First-principles data

formula	system	method	remark	electronic contribution to the reaction energy [eV]	Gibbs free energy of reaction at 200 °C and 1 bar partial pressure of each gas [eV]	Gibbs free energy of reaction at 300 °C and 1 bar partial pressure of each gas [eV]	Gibbs free energy of reaction at 400 °C and 1 bar partial pressure of each gas [eV]
reaction 3 [Al(N(CH3)2)3]2(g) + 4 Ti(CH3)Cl3(g) → TiAl2(s) + 4 Al(N(CH3)2)2(CH3)(g) + 3 TiCl4(g) + 10 CH3NCH2(g) + 5 H2(g)	-	rev-vdW-DF2	this method missed its lab check, putting depositions too far uphill	18.56	5.04	2.62	0.20
the reaction Rh(CH2CHCH2)3(g) + 9/2 N2H4(g) → Rh(s) + 6 HCN(g) + 15/2 H2(g) + 3/2 N2(g) + 3 CH4(g)	-	RPBE//rev-vdW-DF2	this method missed its lab check, putting depositions too far uphill	1.06	-9.47	-11.19	-12.93
reaction Ru(EtCp)(dmpd)(g) + 4 CH3CH2OH(g) → Ru(s) + 4 CH3CHO(g) + 7 C2H4(g)	dmpd: 2,4-dimethylpentadienyl	r2SCAN+rVV10//rev-vdW-DF2	this method missed its lab check, putting depositions too far uphill	6.64	0.93	-0.10	-1.12
the reaction MoO2(acac)2(g) → Mo(s) + 2 C2H2(g) + 6 CO(g) + 5 H2(g)	acac: acetylacetonate	rev-vdW-DF2	this method missed its lab check, putting depositions too far uphill	15.24	5.29	3.55	1.81
reaction 21/4 RhSi(s) + RhF6(g) → 5/4 Rh5Si3(s) + 3/2 SiF4(g)	-	rev-vdW-DF2	this method missed its lab check, putting depositions too far uphill	-13.65	-14.09	-14.18	-14.28
reaction 3 Rh(Me-amd)(CO)2(g) + 4 SiH3N(CH3)2(g) → Rh3Si4(s) + 3 CH3NCCH2(g) + 4 CH3NCH2(g) + 3 HCN(g) + 6 CO(g) + 25/2 H2(g)	Me-amd: N,N'-dimethylacetamidinate	RPBE//rev-vdW-DF2	this method missed its lab check, putting depositions too far uphill	12.51	-3.80	-6.64	-9.49
reaction Ni(iPr-amd)2(g) + 2 SiH3N(CH3)2(g) → NiSi2(s) + 2 CH3CH(CH3)NC(CH3)NC(CH3)CH3(g) + 2 CH3NCH2(g) + 5 H2(g)	iPr-amd: N,N'-diisopropylacetamidinate	RPBE//rev-vdW-DF2	this method missed its lab check, putting depositions too far uphill	1.51	-3.25	-4.07	-4.90
formation of solid MoSi<sub>2</sub> from Mo(C<sub>6</sub>H<sub>6</sub>)<sub>2</sub>(g), 2 SiHCl<sub>3</sub>(g) and 2 H<sub>2</sub>(g) with release of 2 C<sub>6</sub>H<sub>6</sub>(g) and 6 HCl(g)	-	r2SCAN+rVV10//rev-vdW-DF2	this method missed its lab check, putting depositions too far uphill	1.75	-0.30	-0.73	-1.15
reaction 20 NiSi2(s) + Ni(iPr-dad)2(g) → Si3N4(s) + 21 NiSi(s) + 16 SiC(s) + 16 H2(g)	iPr-dad: 1,4-diisopropyl-1,4-diazabutadiene	optB88-vdW//rev-vdW-DF2	this method missed its lab check, putting depositions too far uphill	-16.44	-27.04	-28.51	-30.01
the reaction Ti(N(CH3)2)2Cl2(g) + 5/4 Al(CH3)3(g) → TiAl(s) + 1/4 Al(CH3)Cl2(g) + 2 CH3NCH2(g) + 3/2 CH3Cl(g) + 2 CH4(g)	-	optB88-vdW//rev-vdW-DF2	this method missed its lab check, putting depositions too far uphill	4.04	1.97	1.57	1.19
reaction Ta((CH3)3CN)(N(CH3)2)3(g) + 3 SiH2Cl2(g) → TaSi2(s) + CH3C(CH2)CH3(g) + 2 CH3NCH2(g) + SiCl2(g) + 2 HCN(g) + 9/2 H2(g) + 4 HCl(g)	-	rev-vdW-DF2	this method missed its lab check, putting depositions too far uphill	10.95	2.78	1.34	-0.11
reaction IrCl(CO)3(g) + SiH3CH3(g) → IrSi(s) + 3 CO(g) + H2(g) + CH3(g) + HCl(g)	-	optB88-vdW//rev-vdW-DF2	this method missed its lab check, putting depositions too far uphill	2.74	-0.05	-0.57	-1.08
the reaction Ir(acac)(CO)2(g) + 3 NH3(g) → Ir(s) + 3 HCN(g) + 4 CO(g) + 13/2 H2(g)	acac: acetylacetonate	r2SCAN+rVV10//rev-vdW-DF2	this method missed its lab check, putting depositions too far uphill	12.04	4.06	2.76	1.45
reaction Nb(CH3)3Cl2(g) + 3 SiH3N(CH3)2(g) → NbSi2(s) + 3 CH3NCH2(g) + SiCl2(g) + 9/2 H2(g) + 3 CH4(g)	-	r2SCAN+rVV10//rev-vdW-DF2	this method missed its lab check, putting depositions too far uphill	1.82	-2.92	-3.80	-4.68
the reaction Ru(acac)2(CO)2(g) + SiH3CH3(g) → RuSi(s) + 7/5 CH2CCCCH2(g) + 6 CO(g) + 36/5 H2(g)	acac: acetylacetonate	rev-vdW-DF2	this method missed its lab check, putting depositions too far uphill	13.27	2.96	1.19	-0.59
reaction Co(tmeda)Cl2(g) + 3 SiH3CH3(g) → CoSi2(s) + tmeda(g) + SiCl2(g) + 3/2 C2H4(g) + 6 H2(g)	tmeda: tetramethylethylenediamine	r2SCAN+rVV10//rev-vdW-DF2	this method missed its lab check, putting depositions too far uphill	3.09	-0.51	-1.13	-1.77